crystal & space group & case & theory & remark & result & observed \\
\hline
tantalum(IV) carbide & P6$_3$mc & neutral carbon vacancy defect ($\mathrm{Vac_{C}}$) (site 1 of 2), supercell size: 32 atoms & PBE & - & density of states within about 0.4 eV of the Fermi level 0.424 states/eV per atom & - \\
WReO6 & Pmma & F substituting for O (site 5 of 5), 1 in 24 & r2SCAN & doubtful: it includes the strain energy of another functional's geometry & substitution energy -1.63 eV & - \\
wurtzite indium monoarsenide & P6$_3$mc & (10$\bar{1}$0) surface, 7.4-Å-thick slab & PBEsol & - & surface energy 0.46 J/m² & InAs (F-43m): surface energy 0.43 J/m² (single crystal, (110) face, indentation) \\
rock-salt scandium(III) nitride & - & (001) surface, 6.8-Å-thick slab & r2SCAN+D3(BJ)-ATM & - & electron affinity 3.08 eV & - \\
ScFeGe & P31m & neutral germanium vacancy defect ($\mathrm{Vac_{Ge}}$) (next to 3 Fe and 6 Sc), 27 atoms per supercell, pure elements as reference & PET-OMat-S (machine-learned potential) & - & formation energy 3.12 eV & - \\
Ni2In3 & P-3m1 & (0001) surface, 5.4 Å film & r2SCAN & doubtful: it includes the strain energy of another functional's geometry & surface energy 1.12 J/m² & - \\
Fe$_2$Co$_2$Ni & C2/m & - & PET-OMat-S (machine-learned potential) & - & formation energy 0.01 eV per atom & - \\
normal spinel dizinc stannate & - & neutral antisite zinc on the tin sublattice ($\mathrm{Zn_{Sn}}$), 28 atoms per supercell, pure elements as reference & MACE-MPA-0+D3(BJ) (machine-learned potential) & - & formation energy 2.89 eV & - \\